compound & space group & method & result \\
\hline
MnAs$_2$Te$_4$ & C2/m & r2SCAN+rVV10 & stiffness coefficient c$_{44}$ 3.8 GPa; stiffness coefficient c$_{55}$ 15.0 GPa; stiffness coefficient c$_{66}$ 32.5 GPa; stiffness coefficient c$_{15}$ -0.3 GPa; stiffness coefficient c$_{25}$ 2.4 GPa; stiffness coefficient c$_{35}$ 0.7 GPa \\
Rb2PuCl5 & Pnma & r2SCAN+U & 4p-projected electron count per Rb site in the occupied bands 6.0; centre of gravity of the occupied Rb 4p states with respect to the top of the valence band -9.71 eV; 6d-projected electron count per Pu site in the occupied bands 1.8; 5f-projected electron count per Pu site in the occupied bands 5.2; centre of gravity of the occupied Pu 5f states with respect to the top of the valence band -0.58 eV; 3p-projected electron count per Cl site in the occupied bands 5.5 \\
Zn$_4$IrMn & Cmcm & r²SCAN & zz component of the Mn electric-field-gradient tensor in its principal axis system -8.32 ×10²¹ V/m²; EFG asymmetry parameter η at the Mn site 0.17; Mn quadrupolar coupling magnitude 66.4 MHz; maximum manganese nuclear quadrupole resonance (NQR) frequency 19.8 MHz \\
Al$_2$GaCu$_8$ & C2/m & r²SCAN & 3d-projected electron count per Cu site in the occupied bands 9.7; occupied Cu 3d band center relative to the Fermi level -3.54 eV; 4s-projected electron count per Ga site in the occupied bands 1.3; occupied Ga 4s band center relative to the Fermi level -7.23 eV; 4p-projected electron count per Ga site in the occupied bands 2.8; occupied Ga 4p band center relative to the Fermi level -4.06 eV \\
SrCa5Pd6 & Immm & r²SCAN & volume per atom 22.2 Å³ per atom \\
MgGeTe2 & R-3m & r2SCAN+rVV10 & m$_e$* (∥ ab) 0.22 m₀; electron effective mass along [001] 0.20 m₀ \\
Zn$_5$AgPd$_2$ & I4/mmm & r²SCAN & R at λ = 450 nm 47 %; R at λ = 550 nm 78 %; R at λ = 633 nm 84 %; R at λ = 650 nm 85 % \\
BaVSbO6 & P-31c & r2SCAN shifted to the HSE06 gap & ordinary-ray index of refraction at a wavelength of 589 nm 2.19; refractive index n$_c$ at 589 nm 2.08 \\
Ga$_3$Zn$_4$CuLa$_2$ & P-4m2 & r²SCAN & mean Bader atomic volume of lanthanum 22.7 Å³; mean Bader atomic volume of copper 17.1 Å³; mean Bader atomic volume of zinc 17.3 Å³; mean Bader atomic volume of gallium 19.9 Å³ \\
Ga$_4$Rh$_5$Mg & P4/mmm & r²SCAN & theoretical band gap 0.00 eV \\
SnLa$_8$Sb$_3$Te$_4$ & R-3m & r2SCAN+rVV10 & ⟨ε$_2$^inter⟩ (800–2500 nm) 2.1 \\
ScAlTeO6 & P-31c & r²SCAN & conduction-band density-of-states effective mass 2.7 m₀; effective density of states in the conduction band at 300 K 1.1e+20 cm⁻³; gap to the next-higher conduction band 0.48 eV; valence-band hole effective mass 3.5 m₀; density-of-states mass m$_d$* for holes 13 m₀; valence band effective density of states N$_v$ at 300 K 1.2e+21 cm⁻³ \\
SnPdRhLa & P-3m1 & r²SCAN & volume per atom 21.7 Å³ per atom \\
Ga$_3$Ru$_4$V & I4/mmm & r²SCAN & R at λ = 450 nm 57 %; R at λ = 550 nm 57 %; R at λ = 633 nm 55 %; R at λ = 650 nm 53 % \\
PbO$_2$ & I4/m & r²SCAN & stiffness coefficient c$_{16}$ -2.7 GPa \\
C12H14AgF6N6Sb & C2/c & HSE & theoretical band gap 3.12 eV \\